First-principles data

Compound; Space group; Case; Theory; Remark; Share of the mode's kinetic energy (on the defect's N); Angle of the motion from a ⟨111⟩ direction (for the defect's N) [degrees]
zinc-blende InP; F-43m; N on P's site next to a vacancy of P, charge +1, C1 symmetry, local vibrational mode: the 3rd highest of 3; DFT (r2SCAN); the structure may be metastable in r2SCAN; 0.93; 2